First-principles data

Q: What does transition-state theory on optB88-vdW//r2SCAN+rVV10 give for the reaction MoOF4 → MoF4* + O* at a full inhibitor layer of bis(dimethylamino)dimethylsilane (bound by SiMe2(NMe2)2 → SiC4H12N* + C2H6N*; 1.3 per nm²), less one molecule per cell, on bare W(110) surface (at a gas pressure of 10 Pa, in a 1.48 nm² simulation cell) (remark: not checked against measurements; with estimated vibrations)?
A: The Arrhenius parameter E_a for the rate constant from the adsorbed state at 400 °C is 0.10 eV, the log10(k/s⁻¹) from the adsorbed state at 400 °C is 12.5, the log10 of the back-reaction rate constant in s⁻¹ at 400 °C is 6.7 and the log10 γ (γ = reaction probability per collision) at 400 °C is 0.0.

Task: estimate the transition-state theory on ωB97M-V//r2SCAN+rVV10 result for the reaction N-H* + Hf(NMe2)4 → N-Hf(NMe2)3* + HNMe2 (Hf(NMe2)4 = tetrakis(dimethylamido)hafnium) at a full inhibitor layer of dichlorodimethylsilane (bound by SiMe2Cl2 + H* → SiC2H6Cl* + HCl; 2.6 per nm²), less one molecule per cell, on amorphous Si3N4 with 4.3 NH2 and 4.3 NH per nm² (1.16 nm² cell, gas at 10 Pa) (remark: not checked against measurements; its edge-sharing tetrahedra may be unusually reactive; one patch of a glass that a learned potential made; the slab has a lower form; with estimated vibrations).
Answer: Arrhenius parameter E_a for the rate constant from the adsorbed state at 250 °C 0.87 eV, log10(k/s⁻¹) from the adsorbed state at 250 °C 0.7, log10 of the back-reaction rate constant in s⁻¹ at 250 °C 2.5 and log10 γ (γ = reaction probability per collision) at 250 °C -9.7

Q: What does transition-state theory on rev-vdW-DF2//r2SCAN+rVV10 give for the reaction OMe* + BuSH → SBu* + MeOH (BuSH = butanethiol) on OCH3-terminated α-cristobalite SiO2(101) (4.9 OCH3/nm²) (at a gas pressure of 10 Pa, in a 1.63 nm² simulation cell) (remark: this method missed its lab check on sticking probabilities)?
A: The Arrhenius parameter E_a for the rate constant from the adsorbed state at 250 °C is 1.91 eV, the log10(k/s⁻¹) from the adsorbed state at 250 °C is -7.2, the log10 of the back-reaction rate constant in s⁻¹ at 250 °C is -2.8 and the log10 γ (γ = reaction probability per collision) at 250 °C is -21.4.

Task: estimate the transition-state theory on optB88-vdW//r2SCAN+rVV10 result for the reaction Ru(dmbd)(CO)3 → Ru(dmbd)(CO)2* + CO (Ru(dmbd)(CO)3 = tricarbonyl(2,3-dimethylbutadiene)ruthenium) on non-crystalline Al2O3 with 7.2 surface OH groups per square nanometer (at a gas pressure of 10 Pa, in a 1.11 nm² simulation cell) (remark: r2SCAN+rVV10 missed its lab check on sticking probabilities; one patch of a glass that a learned potential made; the slab has a lower form).
Answer: Arrhenius parameter E_a for the rate constant from the adsorbed state at 250 °C 1.50 eV, log10(k/s⁻¹) from the adsorbed state at 250 °C -1.7, log10 of the back-reaction rate constant in s⁻¹ at 250 °C 7.5 and log10 γ (γ = reaction probability per collision) at 250 °C -10.1

Q: What does transition-state theory on optB88-vdW//r2SCAN+rVV10 give for the reaction Ru(PhEt)(Et-chd) → Ru(PhEt)* + Et-chd* (Ru(PhEt)(Et-chd) = (1-ethyl-1,4-cyclohexadiene)(ethylbenzene)ruthenium) at a full inhibitor layer of (dimethylamino)trimethylsilane (bound by SiMe3(NMe2) → SiC5H14N* + ½ H2; 1.9 per nm²), less one molecule per cell, on bare Ru(0001) surface (at a gas pressure of 10 Pa, in a 1.57 nm² simulation cell) (remark: not checked against measurements; from a constrained structure, not a true saddle; the inhibitors move aside, over an unknown barrier; with estimated vibrations)?
A: The Arrhenius parameter E_a for the rate constant from the adsorbed state at 250 °C is 0.65 eV, the log10(k/s⁻¹) from the adsorbed state at 250 °C is 6.9, the log10 of the back-reaction rate constant in s⁻¹ at 250 °C is 3.2 and the log10(r_fwd / s⁻¹) per site at 250 °C, reverse reaction neglected is 4.1.

Task: estimate the transition-state theory on rev-vdW-DF2//r2SCAN+rVV10 result for the reaction C4H7O* + H2O → butanal + OH* at a full inhibitor layer of butanal (bound by butanal → C4H7O* + ½ H2; 5.9 per nm²) on bare Mo(110) surface (at a gas pressure of 10 Pa, in a 1.54 nm² simulation cell) (remark: r2SCAN+rVV10 missed its lab check on layers' densities and losses; a higher saddle may lie on the way; the reference surface relaxed to a lower form).
Answer: Arrhenius parameter E_a for the rate constant from the adsorbed state at 250 °C 0.44 eV, log10(k/s⁻¹) from the adsorbed state at 250 °C 6.5, log10 of the back-reaction rate constant in s⁻¹ at 250 °C 3.9 and log10 γ (γ = reaction probability per collision) at 250 °C -8.7

Q: What does transition-state theory on ωB97M-V//r2SCAN+rVV10 give for the reaction O-H* + HfCl4 → O-HfCl3* + HCl on hydroxylated monoclinic HfO2(-111), with 2.3 terminal OH and 2.3 bridging OH per nm² (1.31 nm² cell, gas at 10 Pa) (remark: r2SCAN+rVV10 missed its lab check on sticking probabilities; the saddle may be that of another motion; with estimated vibrations)?
A: The Arrhenius parameter E_a for the rate constant from the adsorbed state at 250 °C is 0.57 eV, the log10(k/s⁻¹) from the adsorbed state at 250 °C is 6.9, the log10 of the back-reaction rate constant in s⁻¹ at 250 °C is 12.9 and the log10 γ (γ = reaction probability per collision) at 250 °C is 0.0.

Q: What does transition-state theory on r2SCAN+rVV10 give for the reaction O-H* + Hf(MeCp)2Me2 → O-Hf(MeCp)2Me* + CH4 (Hf(MeCp)2Me2 = dimethylbis(methylcyclopentadienyl)hafnium) on non-crystalline Ta2O5 with 4.7 surface OH groups per square nanometer (at a gas pressure of 10 Pa, in a 1.27 nm² simulation cell) (remark: this method missed its lab check on sticking probabilities; one patch of a glass that a learned potential made; the saddle covers only part of the step; the slab has a lower form)?
A: The Arrhenius parameter E_a for the rate constant from the adsorbed state at 250 °C is 0.29 eV, the log10 of the attempt frequency for reaction from the adsorbed state in s⁻¹ at 250 °C is 12.1, the log10(k/s⁻¹) from the adsorbed state at 250 °C is 9.3, the log10 of the back-reaction rate constant in s⁻¹ at 250 °C is -9.9 and the log10 γ (γ = reaction probability per collision) at 250 °C is 0.0.

Q: What does transition-state theory on r2SCAN+rVV10 give for the reaction Mo(NtBu)2(NMe2)2 → Mo(NtBu)2(NMe2)* + NMe2* (Mo(NtBu)2(NMe2)2 = bis(tert-butylimido)bis(dimethylamido)molybdenum) on clean TiN(100) (at a gas pressure of 10 Pa, in a 1.78 nm² simulation cell) (remark: this method missed its lab check on sticking probabilities)?
A: The Arrhenius parameter E_a for the rate constant from the adsorbed state at 250 °C is 1.31 eV, the log10 of the attempt frequency for reaction from the adsorbed state in s⁻¹ at 250 °C is 13.6, the log10(k/s⁻¹) from the adsorbed state at 250 °C is 0.9, the log10 of the back-reaction rate constant in s⁻¹ at 250 °C is 0.6 and the log10(r_fwd / s⁻¹) per site at 250 °C, reverse reaction neglected is 0.9.